monoclinic ordered Ba0.5Sr0.5O2 in C2/m, under 12 GPa pressure by HSE06 => lowest photon energy hν with α ≥ 10 μm⁻¹ 7.971 eV, 589 nm reflectivity 9.615 %, RI at 589 nm 1.899, extinction coefficient at 589 nm 0.000, RI at 193 nm 2.101, extinction coefficient at 193 nm 0.048
orthorhombic AuS2Cl in C2221, [100] axis strained uniaxially by +1% by HSE06+D3 => lowest photon energy hν with α ≥ 10 μm⁻¹ 1.985 eV, 589 nm reflectivity 37.32 %, RI at 589 nm 3.928, extinction coefficient at 589 nm 0.885, RI at 193 nm 2.150, extinction coefficient at 193 nm 0.826
tetragonal AlGa4CuTe8 in P-42m, [001] axis strained uniaxially by +3% by Hartree-Fock => lowest photon energy hν with α ≥ 10 μm⁻¹ 6.389 eV, 589 nm reflectivity 14.37 %, RI at 589 nm 2.221, extinction coefficient at 589 nm 0.000, RI at 193 nm 3.019, extinction coefficient at 193 nm 0.183
monoclinic PbGe3Te4 in Pm by revTPSS (remark: doubtful: the cells may differ in a second way, such as a distortion that only some of them made, so their differences needn't come from the stated change) => lowest photon energy hν with α ≥ 10 μm⁻¹ 1.025 eV, 589 nm reflectivity 60.83 %, RI at 589 nm 4.985, extinction coefficient at 589 nm 3.885, RI at 193 nm 0.859, extinction coefficient at 193 nm 1.888
rhombohedral ScLuC3N6 in R3 by HSE06 => lowest photon energy hν with α ≥ 10 μm⁻¹ 4.645 eV, 589 nm reflectivity 10.81 %, RI at 589 nm 1.980, extinction coefficient at 589 nm 0.000, RI at 193 nm 2.053, extinction coefficient at 193 nm 1.027
trigonal CoNaRb2H6 in P-3m1, under +2.4% shear between [0001] and [1-100] by HSE06 => lowest photon energy hν with α ≥ 10 μm⁻¹ 5.062 eV, 589 nm reflectivity 6.523 %, RI at 589 nm 1.686, extinction coefficient at 589 nm 0.000, RI at 193 nm 1.556, extinction coefficient at 193 nm 0.691
rhombohedral ZnBa3Se4 in R-3c, [0001] axis strained uniaxially by +0.8% by HSE06 => lowest photon energy hν with α ≥ 10 μm⁻¹ 3.531 eV, 589 nm reflectivity 16.42 %, RI at 589 nm 2.363, extinction coefficient at 589 nm 0.000, RI at 193 nm 2.385, extinction coefficient at 193 nm 1.855
CsKTeF6 in P312 by DD-RSH-CAM => lowest photon energy hν with α ≥ 10 μm⁻¹ 8.495 eV, 589 nm reflectivity 2.756 %, RI at 589 nm 1.398, extinction coefficient at 589 nm 0.000, RI at 193 nm 1.509, extinction coefficient at 193 nm 0.000
cubic tin telluride, [111] axis strained uniaxially by +0.5% by mBJ => lowest photon energy hν with α ≥ 10 μm⁻¹ 0.816 eV, 589 nm reflectivity 72.86 %, RI at 589 nm 3.047, extinction coefficient at 589 nm 5.341, RI at 193 nm 1.509, extinction coefficient at 193 nm 1.712; vs lab value: unstrained SnTe (rock salt, Fm-3m): refractive index = 6.5 (300 K)
monoclinic Zr2SOH2Br2 in Pm by HSE06+D3 => lowest photon energy hν with α ≥ 10 μm⁻¹ 3.691 eV, 589 nm reflectivity 18.07 %, RI at 589 nm 2.479, extinction coefficient at 589 nm 0.000, RI at 193 nm 2.590, extinction coefficient at 193 nm 1.532
Na2TaVS4 in P-6 by HSE06 => lowest photon energy hν with α ≥ 10 μm⁻¹ 1.867 eV, 589 nm reflectivity 38.00 %, RI at 589 nm 3.924, RI at 193 nm 2.357, extinction coefficient at 193 nm 1.690
rhombohedral HfBi2CaO6 in R3, under 8 GPa pressure by r2SCAN => lowest photon energy hν with α ≥ 10 μm⁻¹ 3.635 eV, 589 nm reflectivity 17.70 %, RI at 589 nm 2.452, extinction coefficient at 589 nm 0.000, RI at 193 nm 2.358, extinction coefficient at 193 nm 1.575